Computed values

cubic Sn3Si5 in P-43m, +2.4% uniaxial strain along [111] by MACE-MPA-0 (machine-learned potential) => softest optical mode frequency at q = 0 (negative if unstable) 79.36 cm⁻¹
orthorhombic CdNiO4 in Imma, at 9 GPa by PET-OMAD-S (machine-learned potential) => mean atomic volume 11.9 Å3/atom
InGaO3 in R32 by revPBE => E_form -1.48 eV/atom
inverse Heusler NiFe2Si by revPBE (remark: doubtful: it includes the strain energy of another functional's geometry) => E_form -0.26 eV/atom
matlockite-type BaFCl in P4/nmm by DFT (r2SCAN) => theoretical bandgap 5.95 eV
hexagonal MoWSe2Te2 in P-6m2, -2.25% biaxial strain in the (0001) plane by PBE+D3(BJ) => lattice parameter a 3.311 Å, lattice parameter c 13.34 Å, ρ 9.086 g/cc, mean nearest-neighbour distance 2.618 Å, shortest W–neighbor distance in the first coordination shell 2.700 Å, longest center-to-vertex distance in the W coordination polyhedron 2.700 Å
monoclinic ReMoTa2S8 in Cm by PBE+D3(BJ) => mean atomic volume 17.7 Å3/atom
orthorhombic ScNaSe2O6 in Pnma, +4.5% shear strain between [010] and [100] by DFT (r2SCAN) (remark: doubtful: the cells may differ in a second way, such as a distortion that only some of them made, so their differences needn't come from the stated change) => hole conductivity effective mass (directional harmonic mean) 1.941 m0, total energy per atom referenced to zero strain -1.169 meV atom⁻¹
tetragonal CuAgCl2 in P-4m2 by PBE+D3 (remark: doubtful: it relaxed to a cell whose proportions differ from the given one's by over 8%) => average electron effective mass 0.32 m0
orthorhombic HgCdSeTe in Pmm2, -2% biaxial strain in the (001) plane by PET-OMat-S (machine-learned potential) => total energy per atom referenced to zero strain 3.282 meV atom⁻¹, avg. in-plane stress (+ = tension) -0.802 GPa
tetragonal Ga5CoY in P4/mmm, at 6 GPa by DFT (PBEsol) => softest optical mode frequency at q = 0 (negative if unstable) 90.15 cm⁻¹
trigonal BiInTe in P3m1 by revPBE => mean density of states in a window of roughly ±0.4 eV centred on E_F 0.526 states/eV per atom
trigonal Cd4S3Te in P3m1, -2.4% biaxial strain in the (0001) plane by vdW-DF-C09 => total energy per atom referenced to zero strain 8.439 meV atom⁻¹, avg. in-plane stress (+ = tension) -2.093 GPa
InSbTe3, free-standing 2D crystal by BLYP => workfunction 4.91 eV
Sc2SeTe2, free-standing 2D crystal by RPBE => theoretical bandgap 0.42 eV
h-ScN in P63/mmc by hybrid DFT (HSE06) => theoretical direct band gap 2.318 eV [lab value: ScN (rock-salt, Fm-3m): smallest direct gap = 2.1 eV]